Simulation summary

| Compound | System | Functional | Remark | Result |
|---|---|---|---|---|
| adsorbed W(OH)Cl4 on Si-terminated tetragonal WSi2(112) | - | rev-vdW-DF2 | the surface itself rearranges; some starts fell apart, so it may be short-lived | shortest bond from adsorbate W to surface Si 2.46 Å; shortest bond from adsorbate W to surface W 3.16 Å; shortest bond from adsorbate Cl to surface Si 2.19 Å; shortest bond from adsorbate O to surface Si 1.76 Å; longest W-Cl bond length within the adsorbate 2.68 Å; W-O bond length within the adsorbate 2.16 Å |
| W(NtBu)2(NMe2)2 adsorbed on bare C54-TiSi2(001) | coverage 0.64 per nm², intact | r2SCAN+rVV10 | partly dissociated, with a bond stretched by over 18%; the thin slab distorts; the surface is metastable, as it has a lower form; a bond of the surface opens | shortest bond from adsorbate W to surface Si 2.55 Å; shortest bond from adsorbate H to surface Ti 2.16 Å; shortest bond from adsorbate N to surface Ti 1.90 Å; largest change in W-N bond length on adsorption 0.447 Å; largest change in C-N bond length on adsorption 0.049 Å; largest change in C-H bond length on adsorption 0.030 Å |